First-principles data

Formula, System, Functional, Remark, Areal density of contacts from the film's Zr to the electrode's Ti [per nm²], Shortest length of contacts from the film's Zr to the electrode's Ti [Å], Mean length of contacts from the film's Zr to the electrode's Ti [Å]
a shorted capacitor of polar (Pca21) Hf0.5Zr0.5O2 (001) between Ti-ended TiN(111) electrodes, "8 cation planes thick, ordered alloy, rock-salt TiN strained to fit the film, abrupt single-domain model, polarization counted from cubic fluorite, with 1/2 O added for each outermost cation at its top interface, polarized away from the top interface, at the interface that the polarization points away from", r²SCAN+rVV10, not checked against measurements; the film became distorted at an interface, 12.6, 3.03, 3.46